compound & space group & case & theory & result \\
\hline
tetragonal YC2 & I4/mmm & -1% biaxial strain in the (001) plane & PET-OMat-S (machine-learned potential) & total energy per atom referenced to zero strain 2.171 meV per atom; mean in-plane stress (negative in compression) -2.526 GPa \\
strontium silver oxide (SrAgO2) & C2/m & ε_[001] = +1.2%, uniaxial & r2SCAN meta-GGA & total energy per atom referenced to zero strain 0.612 meV per atom; uniaxial normal stress (compression negative) 1.059 GPa \\